Computed values

Sc2Ga2Al3 (C2/m) was studied in r2SCAN meta-GGA, where its mean Bader basin volume (Sc) equals 12.1 Å³, its mean Bader basin volume (Ga) equals 24.9 Å³ and its mean Bader basin volume (Al) equals 16.9 Å³.
Sr2Pd3Ga4Ge (P-4m2) was studied in r2SCAN meta-GGA, where its mean Bader basin volume (Sr) equals 18.5 Å³, its mean Bader basin volume (Pd) equals 23.7 Å³, its mean Bader basin volume (Ga) equals 17.8 Å³ and its mean Bader basin volume (Ge) equals 22.3 Å³.
Within r2SCAN meta-GGA, Ca5Sn2N6 (C2/m) is found to have a mean Bader basin volume (Ca) of 13.1 Å³, a mean Bader basin volume (Sn) of 15.7 Å³ and a mean Bader basin volume (N) of 19.7 Å³.
PrPdSn (Pnma) was studied in r2SCAN meta-GGA, where its mean Bader basin volume (Pr) equals 21.6 Å³, its mean Bader basin volume (Pd) equals 24.2 Å³ and its mean Bader basin volume (Sn) equals 25.9 Å³.
Within r2SCAN+rVV10, Rb2Ce2CdSe6 (C2/m) is found to have a mean Bader basin volume (Rb) of 29.4 Å³, a mean Bader basin volume (Ce) of 19.4 Å³, a mean Bader basin volume (Cd) of 18.9 Å³ and a mean Bader basin volume (Se) of 38.2 Å³.
Within r2SCAN+rVV10, CsHoZnSe3 (Cmcm) is found to have a mean Bader basin volume (Cs) of 37.2 Å³, a mean Bader basin volume (Ho) of 15.7 Å³, a mean Bader basin volume (Zn) of 14.1 Å³ and a mean Bader basin volume (Se) of 36.2 Å³.
Within r2SCAN meta-GGA, KEuP4O12 (P21/c) is found to have a mean Bader basin volume (K) of 21.3 Å³, a mean Bader basin volume (Eu) of 14.6 Å³, a mean Bader basin volume (P) of 2.9 Å³ and a mean Bader basin volume (O) of 16.0 Å³.
YNi2Cu10 (Fmmm) was studied in r2SCAN meta-GGA, where its mean Bader basin volume (Y) equals 14.3 Å³, its mean Bader basin volume (Ni) equals 12.1 Å³ and its mean Bader basin volume (Cu) equals 12.6 Å³.
Within r2SCAN meta-GGA, LaTaO4 (Cmc2_1) is found to have a mean Bader basin volume (La) of 18.4 Å³, a mean Bader basin volume (Ta) of 9.0 Å³ and a mean Bader basin volume (O) of 13.7 Å³.
Within r2SCAN+U+rVV10, RbBa2CrBr8 (P2/m) is found to have a mean Bader basin volume (Rb) of 31.4 Å³, a mean Bader basin volume (Ba) of 27.6 Å³, a mean Bader basin volume (Cr) of 10.1 Å³ and a mean Bader basin volume (Br) of 39.5 Å³.
Ir3Zn2Si (Cmmm) was studied in r2SCAN meta-GGA, where its mean Bader basin volume (Ir) equals 17.6 Å³, its mean Bader basin volume (Zn) equals 9.4 Å³ and its mean Bader basin volume (Si) equals 7.9 Å³.
Within r2SCAN meta-GGA, KEuFe4P4 (P4/mmm) is found to have a mean Bader basin volume (K) of 20.4 Å³, a mean Bader basin volume (Eu) of 18.6 Å³, a mean Bader basin volume (Fe) of 11.8 Å³ and a mean Bader basin volume (P) of 23.2 Å³.
Within r2SCAN+U, perovskite GdCrO3 is found to have a mean Bader basin volume (Gd) of 13.8 Å³, a mean Bader basin volume (Cr) of 7.4 Å³ and a mean Bader basin volume (O) of 11.6 Å³.
Within r2SCAN meta-GGA, In5Ga2 (P4/mbm) is found to have a mean Bader basin volume (In) of 26.0 Å³ and a mean Bader basin volume (Ga) of 20.9 Å³.
Within r2SCAN+rVV10, Rb3Tb2DyTe6 (C2/m) is found to have a mean Bader basin volume (Rb) of 29.6 Å³, a mean Bader basin volume (Tb) of 18.5 Å³, a mean Bader basin volume (Dy) of 18.1 Å³ and a mean Bader basin volume (Te) of 49.6 Å³.
Within r2SCAN+rVV10, C5H11N3S (P2_1/c) is found to have a mean Bader basin volume (C) of 7.7 Å³, a mean Bader basin volume (H) of 5.6 Å³, a mean Bader basin volume (N) of 12.7 Å³ and a mean Bader basin volume (S) of 33.4 Å³.
Within r2SCAN meta-GGA, LaIrGeSi (Cmcm) is found to have a mean Bader basin volume (La) of 21.3 Å³, a mean Bader basin volume (Ir) of 24.1 Å³, a mean Bader basin volume (Ge) of 23.0 Å³ and a mean Bader basin volume (Si) of 11.9 Å³.
W3Mo3B4 (Amm2) was studied in r2SCAN meta-GGA, where its mean Bader basin volume (W) equals 13.7 Å³, its mean Bader basin volume (Mo) equals 12.5 Å³ and its mean Bader basin volume (B) equals 9.0 Å³.
Within r2SCAN+rVV10, MnZrTe4 (P2/m) is found to have a mean Bader basin volume (Mn) of 12.7 Å³, a mean Bader basin volume (Zr) of 14.8 Å³ and a mean Bader basin volume (Te) of 36.6 Å³.
Y2AlS (Cmcm) was studied in r2SCAN meta-GGA, where its mean Bader basin volume (Y) equals 17.2 Å³, its mean Bader basin volume (Al) equals 29.4 Å³ and its mean Bader basin volume (S) equals 28.7 Å³.
ZnGa4 (P4/mmm) was studied in r2SCAN meta-GGA, where its mean Bader basin volume (Zn) equals 14.7 Å³ and its mean Bader basin volume (Ga) equals 19.5 Å³.
Within r2SCAN+rVV10, TaO2Cl (Cmcm) is found to have a mean Bader basin volume (Ta) of 9.4 Å³, a mean Bader basin volume (O) of 12.9 Å³ and a mean Bader basin volume (Cl) of 27.8 Å³.
Within r2SCAN+rVV10, RaAl2S4 (Cccm) is found to have a mean Bader basin volume (Ra) of 31.2 Å³, a mean Bader basin volume (Al) of 5.1 Å³ and a mean Bader basin volume (S) of 35.1 Å³.
Within r2SCAN meta-GGA, Sc2S3 (C2/c) is found to have a mean Bader basin volume (Sc) of 10.0 Å³ and a mean Bader basin volume (S) of 28.8 Å³.
Within r2SCAN+U, NiInTeO6 (P42nm) is found to have a mean Bader basin volume (Ni) of 7.9 Å³, a mean Bader basin volume (In) of 11.1 Å³, a mean Bader basin volume (Te) of 8.7 Å³ and a mean Bader basin volume (O) of 12.4 Å³.
Within r2SCAN meta-GGA, ZrRhZnAl (F-43m) is found to have a mean Bader basin volume (Zr) of 13.4 Å³, a mean Bader basin volume (Rh) of 24.1 Å³, a mean Bader basin volume (Zn) of 15.8 Å³ and a mean Bader basin volume (Al) of 10.1 Å³.
Within r2SCAN meta-GGA, Sc6PtAl3 (P2_1/m) is found to have a mean Bader basin volume (Sc) of 13.2 Å³, a mean Bader basin volume (Pt) of 32.8 Å³ and a mean Bader basin volume (Al) of 29.4 Å³.
CaNi2P2 (P4/nmm) was studied in r2SCAN meta-GGA, where its mean Bader basin volume (Ca) equals 12.0 Å³, its mean Bader basin volume (Ni) equals 12.4 Å³ and its mean Bader basin volume (P) equals 17.4 Å³.
Tl3TiBr6 (P2_1/c) was studied in r2SCAN+U+rVV10, where its mean Bader basin volume (Tl) equals 31.2 Å³, its mean Bader basin volume (Ti) equals 10.5 Å³ and its mean Bader basin volume (Br) equals 36.2 Å³.
K2CaMg5Si8O22(OH)2 (C2) was studied in r2SCAN meta-GGA, where its mean Bader basin volume (K) equals 17.8 Å³, its mean Bader basin volume (Ca) equals 12.2 Å³, its mean Bader basin volume (Mg) equals 4.6 Å³, its mean Bader basin volume (H) equals 3.0 Å³, its mean Bader basin volume (Si) equals 2.8 Å³ and its mean Bader basin volume (O) equals 15.4 Å³.
Co2Pd (Pnma) was studied in r2SCAN meta-GGA, where its mean Bader basin volume (Co) equals 10.9 Å³ and its mean Bader basin volume (Pd) equals 15.2 Å³.
C15H9F9Sn (P-1) was studied in r2SCAN+rVV10, where its mean Bader basin volume (Sn) equals 17.9 Å³, its mean Bader basin volume (C) equals 9.7 Å³, its mean Bader basin volume (H) equals 6.7 Å³ and its mean Bader basin volume (F) equals 15.3 Å³.